First-principles data

We ran DFT-r2SCAN on CdLaON (R-3m) and found that its bulk modulus is 120 GPa.

When the (001) face of Mo2TaRuSc17O36 (P1) is calculated with DFT-r2SCAN, the surface energy is 0.84 J/m2.

We ran DFT-r2SCAN on Cu4Se5S (Pmmn) and found that its energy of formation is -0.11 eV/atom.

When the (211) face of PdSrSi (P2_13) is calculated with DFT-r2SCAN, the surface energy is 1.13 J/m2.